Computed values

Q: What does RPBE+D3 give for Cs2NaI3 in P-3m1?
A: The softest optical mode frequency at q = 0 (negative if unstable) is 34.39 cm^-1.

Q: What does r2SCAN give for Hf5ZrN6 in P2/m (-1% uniaxial strain along [010])?
A: The calculated energy band gap is 0.0 eV.